[r2SCAN meta-GGA] rhombohedral MgY4Zn2Al in #166, (10-10) surface plane, 4.4 Å thick film: mean nearest-neighbor separation = 2.964 Å, film thickness t from the outermost nuclear positions = 3.723 Å, separation of the closest pair of atoms = 2.789 Å
[r2SCAN meta-GGA] tetragonal TaVW4 in #123, (110) surface plane, 4.4 Å thick film: mean nearest-neighbor separation = 2.562 Å, film thickness t from the outermost nuclear positions = 2.203 Å, separation of the closest pair of atoms = 2.517 Å
[r2SCAN meta-GGA] tetragonal NbV4Mn5 in #123, (110) surface plane, 6.1 Å thick film (remark: doubtful): mean nearest-neighbor separation = 2.504 Å, film thickness t from the outermost nuclear positions = 4.978 Å, separation of the closest pair of atoms = 2.487 Å
[r2SCAN meta-GGA] tetragonal In8Se in #139, (100) surface plane, 11.3 Å thick film: mean nearest-neighbor separation = 3.089 Å, film thickness t from the outermost nuclear positions = 9.458 Å, separation of the closest pair of atoms = 2.970 Å
[DFT (PBEsol)] rhombohedral CoPt2Pd in #166, (11-20) surface plane, 5.4 Å thick film: mean nearest-neighbor separation = 2.517 Å, film thickness t from the outermost nuclear positions = 4.100 Å, separation of the closest pair of atoms = 2.381 Å
[r2SCAN meta-GGA] cubic HfGe in #225, (001) surface plane, 10.7 Å thick film: mean nearest-neighbor separation = 2.662 Å, film thickness t from the outermost nuclear positions = 8.511 Å, separation of the closest pair of atoms = 2.619 Å
[r2SCAN meta-GGA] trigonal TaWMo2C4 in #156, (11-20) surface plane, 7.3 Å thick film: mean nearest-neighbor separation = 2.109 Å, film thickness t from the outermost nuclear positions = 5.848 Å, separation of the closest pair of atoms = 2.012 Å
[r2SCAN meta-GGA] LaZnSi in I-4m2, (100) surface, 4.2 Å film: mean nearest-neighbor separation = 2.583 Å, film thickness t from the outermost nuclear positions = 3.341 Å, separation of the closest pair of atoms = 2.319 Å
[r2SCAN meta-GGA] tetragonal WVO4 in #113, (001) surface plane, 11.1 Å thick film: mean nearest-neighbor separation = 1.884 Å, film thickness t from the outermost nuclear positions = 10.42 Å, separation of the closest pair of atoms = 1.825 Å
[HSE06+D3] monoclinic In5Ga3Te2Se6 in #8, sheet, 2-layer slab: mean nearest-neighbor separation = 2.569 Å, separation of the outermost nuclei along the surface normal = 14.05 Å, mean interlayer d-spacing = 8.574 Å
[DFT (PBEsol)] Hf4TiC5, (100) film, t_film ≈ 7 Å, surface ∥ parent {310}_cubic, outermost C → Si: mean nearest-neighbor separation = 2.117 Å, separation of the outermost nuclei along the surface normal = 6.870 Å, first-neighbor distance from a substitutional site to the film's host atoms = 1.905 Å
[r2SCAN meta-GGA] monoclinic Sr2Ag2Ga in #15, (010) surface plane, 12.1 Å thick film: mean nearest-neighbor separation = 2.909 Å, film thickness t from the outermost nuclear positions = 10.92 Å, separation of the closest pair of atoms = 2.627 Å